Computed values

Calculations on the reaction SiH2F* → SiHF* + H* on Co/Si-terminated CoSi(100) with optB88-vdW//rev-vdW-DF2 (remark: the same calculation in rev-vdW-DF2 missed its lab check) yield an activation energy from the adsorbed reactant of 0.33 eV.